Calculations on WRuIr2 in Cmcm with DFT-HSE06 yield an average volume per atom of 14.1 Å³ per atom.

Calculations on La3ZnAl3Si2 in P-62m with DFT-r2SCAN yield a phonon-limited basal-plane resistivity at room temperature of 88.78 micro-ohm cm, a ρc (phonon-limited, 300 K) of 115.5 micro-ohm cm, an EPC constant λ of 0.480 and an electronic mean free path ℓ at room temperature of 4.148 nm.

With DFT-HSE06, we obtain for ScPd2In2 in No. 164 (remark: without LO-TO splitting) a maximum zone-center phonon frequency (no LO-TO splitting) of 215 1/cm.

With DFT-HSE06, we obtain for Hg3ZnSeTe3 in Pmm2 (+1.6% biaxial strain in the (001) plane) a computed band gap of 0.29 eV.

Calculations on Ag2SiTe3 in P21/c with DFT-PBEsol (remark: doubtful) yield an average ε∞ of 13.50 and a n_avg (long-wavelength limit, mean over directions) of 3.675.

With SOGGA, we obtain for ScBi3S6 in No. 148 a harmonic average of the effective mass of holes over crystal directions of 0.811 mₑ.

Calculations on Ba2Lu2O5 in No. 123 ((001) biaxial strain, ε∥ = +3%, ε⊥ = 0) with mTASK yield a computed minimum vertical band gap of 4.273 eV.

With DFT-PBEsol, we obtain for baddeleyite titanium dioxide a shortest O nearest-neighbour distance of 1.866 Å and a longest O–X distance (X = first-shell neighbor) of 2.185 Å.

Calculations on InGa2AlSb4 in P3m1 with HSEsol yield a computed band gap of 0.52 eV.

Calculations on Sr3Sc2O5Te in No. 123 with r2SCAN+rVV10 yield an absorption edge at α = 10 μm⁻¹ of 4.122 eV, a reflectance R at λ = 589 nm of 15.50 %, a RI at 589 nm of 2.298, an extinction coefficient at 589 nm of 0.000, a RI at 193 nm of 2.411 and an extinction coefficient at 193 nm of 1.494.

With DFT-r2SCAN, we obtain for α-SrSiO3 in C2/c (+1.2% biaxial strain in the (001) plane) a longest Si–X distance (X = first-shell neighbor) of 1.676 Å and a lattice strain Δd/d0 of the (001) planes of -0.983 %.

With PET-OMAD-S+D3(BJ) (machine-learned potential), we obtain for barium aluminum tantalate (Ba2AlTaO6) in No. 225 (+1% [001] uniaxial strain) an average volume per atom of 12.4 Å³ per atom.